First-principles data

According to r²SCAN+rVV10, a free-standing (001) slab of tetragonal (P42/nmc) ZrO₂ with 6 cation layers (indexed with a = 3.6 Å, b = 3.6 Å, c = 5.2 Å, coverage of 4 H₂O per 26 Å² on each surface) (remark: not checked against measurements; it may have no barrier to the lower form; only metastable) has an interlayer spacing between cation layers 1 and 2 (numbered from the surface, averaged over both faces) of 2.595 angstrom, an interlayer spacing between cation layers 2 and 3 (numbered from the surface, averaged over both faces) of 2.600 angstrom and an interlayer spacing between cation layers 3 and 4 (numbered from the surface, averaged over both faces) of 2.600 angstrom. At the HSE06 on r²SCAN geometries level, zinc-blende SiC (3C, F-43m) with 3.12% As substitution on the C sublattice (1.5×10²¹ dopants/cm³) (neutral dopants in a periodic supercell, undoped r2SCAN lattice parameters, without SOC) (remark: not checked against measurements) shows a band velocity at the Fermi surface normalized to the undoped band's (corrected for the dopant array's band folding) of 1.03, a Bloch character of the unfolded band at the Fermi energy of 86 %, an As character of the band at the Fermi surface of 3.2 % and a projection of the pristine host band onto the atom the dopant replaces, at the Fermi surface of 0.9 %. According to r²SCAN, a complex of an In vacancy and a N-for-O substitution in InGaZnO₄ in P2/m (Ga and Zn ordered in rows, charge +4, C1 symmetry, local vibrational mode: the highest of 5) (remark: its lab check passed, but had no case like this; the structure may be metastable in r2SCAN) has a Δω_harm (¹⁴N → ¹⁵N at the defect N) of -35.4 cm^-1 and a ¹⁶O → ¹⁸O isotope shift of the harmonic frequency for an O atom 1.23 Å from the defect N atom of -16.2 cm^-1. At the r²SCAN level, Ga2O3 in C2/m (β-gallia-type structure, axes b < c < a, β = 104°, in shear on (100) along [001], other stresses relaxed) shows a shear modulus G at small strain of 85 GPa. According to transition-state theory on HSE06-D3(BJ)//r²SCAN+rVV10, the reaction O-H* + Ru(EtCp)2 → O-Ru(EtCp)* + EtCpH (Ru(EtCp)2 = bis(ethylcyclopentadienyl)ruthenium) at a full inhibitor layer of tris(dimethylamino)(methyl)silane (bound by SiMe(NMe2)3 + H* → SiC5H15N2* + C2H7N; 1.4 per nm²), less one molecule per cell, on amorphous SiO2 with 4.1 OH per nm² (1.45 nm² cell, gas at 10 Pa) (remark: not checked against measurements; one patch of a glass that a learned potential made; the slab has a lower form; with estimated vibrations) has an activation energy for reaction out of the adsorbed state from the Arrhenius equation at 250 °C of 2.18 eV, a log10 of the first-order rate constant for reaction of the adsorbed species, in s⁻¹, at 250 °C of -8.2, a log10 of the reverse rate constant in s⁻¹ at 250 °C of 2.2, a −kB d ln k_des/d(1/T) of the gaseous product at 250 °C of 1.76 eV, a log10(k_des/s⁻¹) of the gaseous product at 250 °C of -0.9 and a log10(forward TOF / s⁻¹) at 250 °C, without the back reaction of -11.4. According to r²SCAN+rVV10, a single layer of NbOI₂-type NbOI₂ (after relaxation of an initially polar structure) has a lattice constant along the metal-oxygen chain axis of 3.894 Å, a lattice constant along the halogen-bridged axis of 7.511 Å and a metal dimerization (long minus short metal-metal distance across the halogen bridges) of 1.274 Å. According to RPBE//r²SCAN+rVV10, the etch step F2(g) → F (on a further Si and a further Si) + F (on the site's neighbour Si), with the surface's Si-Si parted (the first reaction of F2 near the Si-Si back bond of (*Si)2(*SiH)SiH; biaxially strained by +2%) on dimerized Si(100)-(2×1) with one terminal Si-H bond per dimer atom (1.23 nm² supercell) (remark: not checked against measurements) has a reaction energy from separated reactants to product of -4.84 eV. According to ωB97M-V//PBE0-D3(BJ), the gas-phase reaction Al(CH3O)Cl2 → Al(HCHO)Cl2 + H (remark: not checked against measurements) has a 298 K enthalpy of reaction of 399.4 kJ/mol. At the dielectric-dependent range-separated hybrid r²SCAN level, Cl on Se's site in free-standing monolayer WSe2 (2H) under 4% biaxial tension (remark: a shallow level, mostly set by the cell's size; depends on the cell's size; such values missed their lab check) shows a (0/+) CTL above the VBM of 1.24 eV, a (0/+) CTL below the CBM of 0.71 eV and a (+1/0) charge transition level relative to the vacuum level of -4.60 eV. According to r²SCAN, an O atom (bonded to 2 In and 1 Zn; 3.09 Å from the defect) at an O vacancy holding one H (charge -1; as H on metal; the missing O was bonded to 4 Zn; nearest metals Zn at 1.3 Å, Zn at 1.7 Å, Zn at 1.7 Å, Zn at 2.8 Å and In at 3.3 Å) in amorphous indium zinc oxide with an atomic In:Zn ratio of 1:3 (remark: such values missed their lab check; a learned potential made the glass; it may ionize in a larger cell; metals trap two of the electrons, and in HSE06 such forms are almost never as stable as charge +1; includes a lasting rearrangement of the glass) has a nuclear quadrupole coupling constant C_Q of ¹⁷O of 3.94 MHz and a ηQ of 0.41. At the ωB97M-V//ωB97X-D3(BJ) level, the gas-phase dissociation GeMe3(NH2)⁺ → GeMe2(NH2)⁺ + CH3 (remark: not checked against measurements) shows a dissociation energy (T = 0 K) of 0.82 eV. According to transition-state theory on ωB97M-V//r²SCAN+rVV10, the reaction Ru(tmm)(CO)2* + H2 → RuH(CO)2(tmm·H)* (and then RuC6H8O2 leaves to the gas) on amorphous Si3N4 with 4.3 NH2 and 4.3 NH per nm², carrying the product of Ru(tmm)(CO)3 → Ru(tmm)(CO)2* + CO (10 Pa gas pressure, 1.16 nm² cell) (remark: not checked against measurements; its edge-sharing tetrahedra may be unusually reactive; one patch of a glass that a learned potential made; the slab has a lower form) has a log10 of the first-order rate constant for reaction of the adsorbed species, in s⁻¹, at 250 °C of 1.9. According to transition-state theory on rev-vdW-DF2//r²SCAN+rVV10, the reaction MoO2Cl* + H2 → MoHOCl(OH)* on amorphous MoO3 with 4.1 OH per nm² (a model of molybdenum's native oxide), carrying the product of O-H* + MoO2Cl2 → O-MoO2Cl* + HCl (10 Pa gas pressure, 1.46 nm² cell) (remark: not checked against measurements; one patch of a glass that a learned potential made; the precursor's own reaction is doubtful) has a log10 of the first-order rate constant for reaction of the adsorbed species, in s⁻¹, at 250 °C of -4.9. According to ωB97M-V/C-PCM//B3LYP-D4, HF/HCl-induced Si–Ge scission in SiH₂(GeH₃)-GeH₃ (a cluster mimicking SiGe) in aqueous medium (direct reaction with 1 M pre-associated etchant without forming an adduct, 3 extra explicit solvent waters) (remark: this method missed its lab check; ωB97M-V's barriers for Ge and SiGe are far above those from measured etch rates) has a Gibbs free energy barrier at 25 °C (largest rise from the reactants or any preceding minimum) of 137.7 kJ/mol and a log10 of the reaction rate per bond in 1/s from the Eyring equation at 25 °C with the preassociated etchant complex at 1 M of -11.3. At the harmonic transition-state theory on rev-vdW-DF2 level, CH₃CH dissociation into CH₃ and CH on the Si-terminated (011) surface of PtSi (lattice axes b < a < c) (remark: this method missed its lab check on barriers; the surface itself rearranges) shows a log10 of the reverse rate constant in s⁻¹ at 300 °C, per site at unit coverages of -7.1. At the GGA-PBEsol level, a single Mo adatom at a close-packed step, with Bi in every second site of its edge, of Mo(110) (remark: the same calculation in r2SCAN+rVV10 missed its lab check on metal adatoms; the adatom is metastable, as it's lower once it enters or rearranges the surface; the added element's arrangement is assumed) shows an adatom adsorption energy at the lower step edge, referenced to the isolated atom (negative if bound) of -6.171 eV. According to r²SCAN-D4/SMD//B3LYP-D4, H₃PO₄-promoted Si–N hydrolysis of the silicon nitride model cluster SiF₃-NHSiH₃ in water (with 3 extra explicit water molecules and 1 M etchant, via an associative route) (remark: this method missed its lab check) has a G_rel of the 4th intermediate (adduct, 25 °C, separated reactants as reference) of -38.3 kJ/mol, a free-energy difference at 25 °C (fifth transition state, with Si–O cleavage, minus separated reactants) of 2.2 kJ/mol, a Gibbs free energy of the fifth intermediate (adduct) relative to the separated reactants at 25 °C of -14.2 kJ/mol and a Gibbs free energy of the product complex relative to the separated reactants at 25 °C of -28.1 kJ/mol. According to r²SCAN-D4/SMD//B3LYP-D4, Si–O bond cleavage in Si(OSiH₃)(OH)₂-OH (a cluster model of SiO₂) by HF₂⁻ in aqueous solution (with 3 extra explicit water molecules and 1 M etchant, via an associative route) (remark: this method missed its lab check) has a G(reactant complex) − G(separated reactants) at 25 °C of -7.8 kJ/mol, a G(TS1) − G(separated reactants) for Si–F bond formation with H transfer at 25 °C of 36.1 kJ/mol, a ΔG for forming the first intermediate, an adduct, from the separate reactants at 25 °C of 23.1 kJ/mol, a ΔG‡ of TS2 (2 H transfers) measured from the separated reactants at 25 °C of 25.2 kJ/mol, a Gibbs free energy of the second intermediate (adduct) relative to the separated reactants at 25 °C of 19.0 kJ/mol and a Gibbs free energy change from the isolated reactants to transition state 3 (silicon–oxygen bond scission) at 25 °C of 24.2 kJ/mol. At the GGA-PBEsol level, the perovskite modification of LaLuO₃ (coherent (001) layer, biaxial misfit strain um = 0%, Pnma phase) (remark: not checked against measurements) shows an energy cost of straining the stress-free cell of 0.0 meV per formula unit and an in-plane stress (σxx + σyy)/2 (tensile positive) of -0.1 GPa. According to r²SCAN+rVV10, the reaction HCl(g) → HCl(surface, split or whole) on In₂O₃(111) (bixbyite phase, hydroxylated, 3.4 μ-OH/nm²) + 0.6 adsorbed HCl/nm² (surface unit cell of 1.78 nm²) (remark: not checked against measurements; a rebuilt layer, which a real surface needn't reach) has an average ΔE of reaction over the coverage range from zero to the present coverage of -2.17 eV. At the r²SCAN-D4//ωB97X-D3(BJ) level, the gas-phase reaction Ru(EtCp)(dmpd) + Si(OH)(NH2)3 → Ru(OSi(NH2)3)(dmpd) + EtCpH (second reactant: a molecular model of a silanol on nitride; surface modeled: silicon nitride; EtCpH: 1-ethylcyclopentadiene, dmpd: 2,4-dimethylpentadienyl) (remark: not checked against measurements; the new group bends back onto the metal, which a surface may not allow) shows a H(products) − H(reactants) at 298 K of 143.7 kJ/mol. According to harmonic transition-state theory on RPBE//rev-vdW-DF2, cyclo[CH(SiCl)CHCHCHCH]* -> cyclo[CH(Si)CHCHCHCH]* + Cl* on Si-terminated TaSi₂(101̄2) has a log10 kf(200 °C) in s⁻¹ of 8.1, a log10 kf(300 °C) in s⁻¹ of 8.9, a log10 kf(400 °C) in s⁻¹ of 9.4 and a log10 of the reverse rate constant in s⁻¹ at 300 °C, per site at unit coverages of 4.6. At the GGA-PBEsol level, two layers of pseudomorphic Pt on Ru(0001) (remark: the added element's arrangement is assumed) shows a work function Φ of 5.85 eV. At the r²SCAN+rVV10 level, antipolar orthorhombic (Pbca) ZrO2 with Y on 6.25% of the cation sites and compensating vacancies on 1.56% of the O sites (clamped to the polar phase's (001) plane at +3% biaxial strain, in its own lowest orientation, one quasi-random Zr30Y2O63 cell) (remark: not checked against measurements) shows a theoretical bandgap (counting any defect levels) of 3.85 eV. According to HSE06 on r²SCAN geometries, the O atom (of those within 4 Å) whose 1s level changes most at an O vacancy holding two H (charge 0) in amorphous InGaZnO_x (In/Ga/Zn molar ratio 3/1/1) (remark: such values missed their lab check; a learned potential made the glass) has a mean absolute ¹⁷O NQCC (C_Q) of 4 oxygen sites of 4.40 MHz, a smallest absolute ¹⁷O quadrupole coupling constant C_Q among 4 sites of 2.82 MHz, a maximum magnitude of the ¹⁷O quadrupolar coupling constant C_Q over 4 sites of 5.98 MHz and a site-to-site variation in the absolute ¹⁷O quadrupole coupling constant C_Q (1σ, 4 sites) of 1.52 MHz. According to scalar-relativistic r²SCAN, an isolated pair of neutral Zr and Os atoms (lowest electronic state found, positive if the Os end is positive) has a dipole moment with the atoms 0.8 Å apart of -1.13 D, a dipole moment with the atoms 0.9 Å apart of -2.74 D, a dipole moment with the atoms 1 Å apart of -3.13 D, a dipole moment with the atoms 1.1 Å apart of -3.44 D, a dipole moment with the atoms 1.2 Å apart of -3.43 D and a dipole moment with the atoms 1.3 Å apart of -3.30 D. According to r²SCAN, Mg on Ga's site next to Sc on Ga's site in wurtzite GaN in P63mc (charge -1, Cs symmetry, local vibrational mode: the 2nd highest of 3, in a phonon gap) (remark: its lab check passed, but had no case like this) has a harmonic wavenumber ν̃ of 373 cm^-1 and a harmonic vibrational wavenumber after ²⁴Mg → ²⁶Mg substitution of the defect Mg atom of 368 cm^-1. At the GGA-PBEsol level, an α-In2Se3-type monolayer of Ga2S3 (at +4% biaxial strain, uniform polarization reversal at fixed lattice) (remark: not checked against measurements) shows a switching barrier of 62.30 meV per 5-atom cell. According to harmonic transition-state theory on RPBE//rev-vdW-DF2, O₃(a) → O₂(a) + O(a) on the Ni(111) facet (remark: a stray imaginary mode, so a lower structure may lie near; it probably has a faster way to split; no saddle, as the path falls straight to the products) has a log10 kf(200 °C) in s⁻¹ of 9.7, a log10 kf(300 °C) in s⁻¹ of 10.2 and a log10 kf(400 °C) in s⁻¹ of 10.5. At the r²SCAN-D4//ωB97X-D3(BJ) level, the gas-phase DEA reaction SiHClI + e⁻ → SiHI⁻ + Cl (remark: not checked against measurements) shows a minimum energy thermochemically required for the reaction at 0 K of 1.94 eV. At the harmonic transition-state theory on optB88-vdW//rev-vdW-DF2 level, the adsorbed-state conversion of Hf(NH)Br₂ into Hf(HBr)NBr on (100)-oriented HfN with hafnium/nitrogen surface termination (remark: the same calculation in rev-vdW-DF2 missed its lab check on barriers; the program warned about an electronic state; probably too high; only an estimate, as no saddle converged) shows a log10 kf(200 °C) in s⁻¹ of -19.0, a log10 kf(300 °C) in s⁻¹ of -13.2, a log10 kf(400 °C) in s⁻¹ of -9.1 and a log10(k_rev/s⁻¹) at 300 °C of 11.0. At the rev-vdW-DF2 with HSE06 band edges level, an Y-for-Zr substitution in PbZrO₃ in Pbam (μi = μi(pure element) for every species) (remark: not checked against measurements) shows a ΔHf (EF = E_VBM + Eg/2) of 0.72 eV and a favoured charge state with the Fermi energy at the middle of the band gap of -1 e.